First-principles data

[r2SCAN] LaTi4S8 in R-3m: compression modulus = 59 GPa